Computed values

Compound, Case, Method, Remark, ¹⁷O quadrupolar coupling constant C_Q [MHz], EFG asymmetry parameter η
amorphous InGaZnO4 of low density (5.24 g/cm³), "O atom (bonded to 1 In, 1 Ga and 2 Zn at 1.80 to 2.30 Å), defect-free, quenched sample 6", r2SCAN, such values missed their lab check; a learned potential made the glass, 3.68, 0.53